According to r²SCAN+U, La18Ni12O41 (space group No. 8) has an electron mass (at 4° from [10−1]) of 0.62 m_e and an electron mass (at 23° from the normal to the ab plane) of 0.81 m_e.

According to r2SCAN, β-potassium silyl has an electron mass (along b) of 0.56 m_e, an electron mass (along c) of 0.74 m_e and an electron mass (along a) of 1.2 m_e.

According to r²SCAN+U, KCrF3 (potassium trifluorochromate(II)) (space group No. 12) has an electron mass (along a) of 1.5 m_e, an electron mass (normal to the ab plane) of 13 m_e and an electron mass (along b) of 14 m_e.

According to r2SCAN, K2TiSnO4 (space group Pmmn) has an electron mass (along a) of 0.61 m_e, an electron mass (along c) of 1.1 m_e and an electron mass (along b) of 17 m_e.

According to r²SCAN+rVV10, CPONCl2 (space group No. 14) has an electron mass (at 5° from the normal to the ab plane) of 2.3 m_e, an electron mass (along b) of 4.6 m_e and an electron mass (at 5° from a) of 8.1 m_e.

According to r2SCAN, Ag6Cl5F (space group No. 12) has an electron mass (at 3° from [10−1]) of 0.30 m_e and an electron mass (across that direction) of 0.31 m_e.

According to r2SCAN, NaAgCuF6 (space group No. 102) has an electron mass (in the ab plane) of 1.2 m_e and an electron mass (along c) of 48 m_e.

Measurements on In2Se3 (phase not stated) find an electron mass of 0.24 m_e. At the r²SCAN+rVV10 level, In2Se3 (space group P-3m1) shows an electron mass (in the ab plane) of 0.22 m_e and an electron mass (along c) of 0.32 m_e.

At the r²SCAN+rVV10 level, Gd4Se3S4 (space group No. 12) shows an electron mass (along [101]) of 0.37 m_e, an electron mass (along b) of 1.0 m_e and an electron mass (along [10−1]) of 5.0 m_e.

According to r²SCAN+rVV10, C2H3CdCl2N3S (space group No. 14) has an electron mass (along b) of 10 m_e and an electron mass (at 21° from [101]) of 24 m_e.

According to r²SCAN+U, RbMnHP3O10 (space group C2) has an electron mass (along c) of 0.71 m_e and an electron mass (along b) of 0.80 m_e.

At the r2SCAN level, TlPb4Sb3O13 (space group No. 160) shows an electron mass (in the ab plane) of 0.36 m_e and an electron mass (along c) of 0.30 m_e.